wurtzite aluminum nitride in No. 186, point defect Na_Al, spin-polarized, total moment 1 μB at charge state -1 and 0 μB at charge state -2 by HISS (remark: from an extrapolated curve; such barriers missed their lab check, and real ones can be far lower) => classical hole capture barrier at charge -2 from the configuration coordinate diagram 0.70 eV
near-interfacial V_O defect containing 2 added H atoms, a-La2O3 on a-SiO2, 0.5 angstroms inside the La2O3 (amorphous) from interface 1 by r²SCAN (remark: one site in one model; a metastable level in HSE06; the passivant doesn't stay bonded at the defect; includes a wider rearrangement of the stack; an unsure charge correction; the same calculation in HSE06 missed its lab check) => (+4/+3) charge transition level above the VBM of amorphous La2O3 2.98 eV, (+3/+2) charge transition level above the VBM of amorphous La2O3 0.52 eV
Si dangling bond backed by two O and one Si near the SiO2/Si(110) interface, 1.4 Å into the amorphous SiO2 from interface 1, total charge -1, reaction: Si-H → bare Si + H in a nearby bond by r²SCAN + harmonic transition-state theory (remark: one path at one site in one model; the bonds that change differ from those named; more than one step, with one saddle converged; a carrier stays in the bands, so the reacting atoms have another charge; only H's modes are counted, with one too many at the saddle; no tunnelling; the same calculation in HSE06 missed its lab check) => forward H/D kinetic isotope effect at 125 °C 1.8, forward H/D kinetic isotope effect at 400 °C 1.3, reverse H/D kinetic isotope effect at 125 °C 1.5, reverse H/D kinetic isotope effect at 400 °C 1.2
Al2O3 on (0001)-oriented Al0.25Ga0.75N, Al atom (bonded to 1 H at 1.73 Å and 4 N at 1.93 to 1.99 Å; bonded to the added H; 4.2 Å into the Al0.25Ga0.75N from the interface at the N face (000-1) of Al0.25Ga0.75N) at interstitial H (charge -1; 4.8 Å into the Al0.25Ga0.75N from the interface at the N face (000-1) of Al0.25Ga0.75N) in a stack by PBEsol ΔSCF on HSE06 geometries (remark: atoms' shifts narrowly missed their lab check; one small model of the interface; the glass has partly ordered; the frozen core made Al's shifts 12% off in test molecules) => Al 2p binding energy shift with respect to the same atom without the defect -0.65 eV, initial-state Al 2p binding energy shift relative to the same atom in the defect-free structure -0.55 eV, final-state contribution to the Al 2p core-level shift relative to the same atom without the defect -0.10 eV
an adlayer of atomic O on Al-terminated NiAl(100), 1.0 nm² cell by r²SCAN+rVV10//rev-vdW-DF2 (remark: not checked against measurements; the surface itself rearranges; lies above a mixture of thinner and denser layers in rev-vdW-DF2; may be far too high, as forms that rebuild the surface were set aside) => average formation energy per adsorbate at a coverage of 9.0 nm⁻², relative to gas-phase O2 -4.65 eV, average formation energy per adsorbate at a coverage of 10.0 nm⁻², relative to gas-phase O2 -4.56 eV
bixbyite In2O3 in Ia-3, Zn on In's site next to a vacancy of In, on the In site with 6 O neighbours at a mean 2.18 Å and the In site with 6 O neighbours at a mean 2.19 Å, net spin 4 μB at charge +2 and 3 μB at charge +1 by HISS (remark: the same atoms are lower as another defect; the spin is unsure; the host also self-traps holes; such values missed their lab check) => E_abs for hole photoemission to the valence band from q = +2 (vertical) 2.21 eV
cubic rocksalt (B1) AlN with beryllium and germanium substituting 12.5% and 12.5% of the cations, respectively, fully relaxed Al36Be6Ge6N48 supercell, one special quasi-random structure by HSE06 on r²SCAN+rVV10 geometries (remark: not checked against measurements) => VBM relative to wurtzite, aligned at the anions 0.17 eV, shift of the conduction band minimum from its wurtzite-phase value, referenced to the anions -0.05 eV
Ge in Fd-3m, Ag on Ge's site at the 90° Shockley partial, Burgers vector 1/6⟨112⟩, line along ⟨110⟩, glide plane (111), core structure: glide set, with the single-period reconstruction, one defect per 16.1 Å of line by r²SCAN => distance between Ag and its closest neighboring atom at the core, charge -1 2.49 Å, net atomic charge of Ag at the dislocation core from Löwdin population analysis, charge state -1 0.74 e, separation between the most favourable binding site and the centre of the dislocation core in charge state -1 1.3 Å, excess Voronoi volume of its most stable site in the clean dislocation core, for charge state -1 -0.6 %
alpha-quartz silicon dioxide, C_O–C_Si, most favourable atomic arrangement for each defect charge by DD-r²SCAN (remark: the supercell may bias an open shell's anisotropy; not checked against measurements) => gradient of formation energy against tensile biaxial strain, (001) plane, charge +1, p-type limit (E_F at VBM) 189 meV/%, lowest slope of formation energy vs. tensile strain among defect orientations, uniaxial stress along [100], charge +1, Fermi level at the valence band maximum 43 meV/%, strain coefficient of the formation energy (tension positive) for uniaxial loading along [100] with free lateral relaxation, most positive over orientations, charge +1, Fermi level at E_V 147 meV/%
amorphous In-Zn oxide (In:Zn = 2:1), Zn atom (bonded to 4 O at 1.96 to 2.06 Å), defect-free, quenched sample 6 by r²SCAN (remark: such values missed their lab check; a learned potential made the glass) => ⁶⁷Zn NMR quadrupolar coupling parameter C_Q -15.3 MHz, electric-field-gradient (EFG) asymmetry η 0.46
bare Cu(111), gain peak (mostly the umbrella of CH3 bonded to Si) in the infrared difference spectrum (after less before, reacting groups only, field normal to the surface, 20 cm-1 line width) of the step SiMe3(NMe2) → SiMe3* + NMe2*, 0.9 nm² cell by r²SCAN+rVV10 (remark: not checked against measurements; the product may have lower forms) => increase in I_IR per cell, reported as one line of the same peak amplitude 1.0 km/mol
SiC in P63mc, O on C's site at the quadruple Shockley stacking fault (4,4) on (0001), 4H polytype, Zhdanov numbers counted towards the Si face, charge 0 by r²SCAN (VASP) (remark: not checked against measurements; a lower structure may be missing) => ΔE_seg = E(site nearest fault plane) − E(bulk cubic site) 0.058 eV, segregation energy at the most favorable site near the fault (relative to the bulk cubic site, negative if bound) -0.269 eV
OH/fluorinated anatase-TiO2(001), 4.7 nm⁻² terminal F, not dissociated, surface concentration 0.78E14 cm-2 by HSE06-D3//r²SCAN+rVV10 (remark: not checked against measurements; the real surface's reconstruction is left out) => binding energy to the surface (negative if bound) -0.69 eV
amorphous In-Ga-Zn-O (In:Ga:Zn = 10:1:1), O atom (bonded to 3 In and 1 Ga; 3.73 Å from the defect) at an O vacancy (charge +2; the missing O was bonded to 4 In; nearest metals In at 2.1 Å, In at 2.4 Å, In at 2.4 Å, In at 2.7 Å and In at 3.6 Å) by HSE06 on r²SCAN geometries (remark: such values missed their lab check; a learned potential made the glass) => ¹⁷O quadrupole coupling constant (C_Q) 4.05 MHz
InAl7N8 in Cm, Mn on In's site, an ordered alloy, with the pure elements as reservoirs by rev-vdW-DF2 with HSE06 band edges (remark: not checked against measurements) => formation energy (E_F = E_g/2) -0.25 eV, energetically most favorable charge state, Fermi level halfway between VBM and CBM 0.00 e
amorphous In-Ga-Zn oxide (In:Ga:Zn = 1:3:6), O atom (neighbours Ga at 1.90 Å (which has 4 O), Zn at 1.97 Å (4 O), Zn at 2.03 Å (3 O), In at 2.17 Å (5 O); 2.61 Å from the defect) at an O vacancy (charge 0; the missing O was bonded to 1 Ga and 3 Zn; nearest metals Ga at 1.6 Å, Zn at 1.7 Å, Zn at 1.8 Å, Zn at 2.7 Å and Zn at 3.0 Å), 1 eV broadening, energy scale calibrated to ZnO's measured peak by LAK with a full core hole on r²SCAN geometries (remark: such values missed their lab check; a learned potential made the glass) => O K-edge onset energy (σ = 0.25 Mb) 532.51 eV, centroid energy of the O K-edge absorption spectrum between 528 and 548 eV 538.72 eV, X-ray absorption peak energy E_p (O K edge, 1st of 2 peaks) 534.2 eV, O K-edge photoabsorption peak location (no. 2 of 2) 539.5 eV
clean InAs(110), reaction Te(C2H5)2(g) → TeC2H5* + C2H5* (dissociative adsorption; TeC2H5 goes to the In atom and C2H5 to the As atom) at two bonded surface atoms (bare In and bare As), 1.57 nm² cell by r²SCAN+rVV10 => transition-state interatomic distance of the Te–In bond made in the reaction 2.92 Å, transition-state interatomic distance of the C–As bond made in the reaction 2.65 Å, TS bond length of the Te–C bond that is cleaved 2.99 Å, lower bound on the TS imaginary frequency 283 cm⁻¹
ordered Hf0.5Zr0.5O2 in No. 7, C_O–Si_Hf, polar orthorhombic phase, Hf and Zr in alternate (001) planes, charge -2, at a 4-fold site of O, C1 symmetry, atom: the defect's C, with 1 Si, 2 Zr, 1 Hf and 2 O as neighbours by r²SCAN (remark: the structure may be metastable in r2SCAN) => largest wavenumber from the one-atom partial Hessian (rest of the lattice frozen) 814 cm⁻¹, Einstein wavenumber along the intermediate principal axis (all other atoms fixed) 601 cm⁻¹, Einstein wavenumber along the softest principal axis (all other atoms fixed) 571 cm⁻¹
gaseous Mo(C6H6)(CO), name: (benzene)(carbonyl)molybdenum by G0W0@ωB97X-D3(BJ)//ωB97X-D3(BJ) (remark: not checked against measurements) => IE of occupied level 13, numbered from the top with degenerate levels merged 19.7 eV, IE of occupied level 14, numbered from the top with degenerate levels merged 23.7 eV, IE of occupied level 15, numbered from the top with degenerate levels merged 26.3 eV, IE of occupied level 16, numbered from the top with degenerate levels merged 33.1 eV
an extra Co atom in silicon-rich hydrogenated amorphous silicon nitride (SiN:H) with 13% H, Fermi level at mid-gap by DD-PBE0 on r²SCAN geometries (remark: not checked against measurements; the glass is a bond-switching model; no lower charge was tried; this method may prefer other sites) => most stable charge state -1 e
the gas-phase oxidative addition Ir(CH2CHCH2)(CO)3 + CH3OH → IrH(CH2CHCH2)(CH3O)(CO)3 by PBE0-D3(BJ)//ωB97X-D3(BJ) (remark: the same calculation in ωB97M-V missed its lab check on transition metals' reaction enthalpies) => enthalpy of reaction at 298 K 72.0 kJ/mol
wurtzite gallium(III) nitride in No. 186, In_Ga–V_N, charge +2, spin 1/2, about Cs symmetry, nucleus: Ga with 4 N at 1.94 to 1.95 Å, 3.29 Å from the atom with the most spin, mean of 2 alike by r²SCAN on HSE06 geometries (remark: rough, as it's sensitive to the k-mesh; the isotropic part lacks core polarization; in a test radical the isotropic part was over 25% off the all-electron value) => Fermi contact term for ⁶⁹Ga 17.8 MHz, b(⁶⁹Ga) (axial hf term, A∥ = a + 2b) 1.81 MHz
fivefold site of ScF3(100), reaction Sc* + 3 F* + 3 Hacnac(g) → Sc vacancy + Sc(acnac)3(g) + 3 HF(g) (acnac = 4-iminopent-2-en-2-olate) at a top Sc atom (originally bonded to 5 F), 1.62 nm² supercell by ωB97M-V//r²SCAN+rVV10 (remark: r2SCAN+rVV10 missed its lab check on which materials etch; includes a rearrangement of the surface; the vacancy's form may be peculiar to r2SCAN+rVV10) => overall energy of reaction per atom etched 4.92 eV
amorphous gallium zinc oxide with an atomic Ga:Zn ratio of 1:5, Zn atom (neighbours O at 1.94, 1.95 and 2.01 Å; H at 1.61 Å; nearest metal Zn at 2.93 Å; 1.61 Å from the defect) at interstitial H (charge -1; as H on metal; nearest metals Zn at 1.6 Å, Ga at 1.7 Å, Ga at 3.1 Å, Zn at 3.2 Å and Zn at 3.4 Å) by HSE06 ΔSCF on r²SCAN geometries (remark: not checked against measurements; a learned potential made the glass; usually not the lowest form at this charge; without the cell's charged background, about 0.2 eV higher per unit of positive charge) => Zn 2p core-level binding energy shift relative to the Zn average in the defect-free film 0.04 eV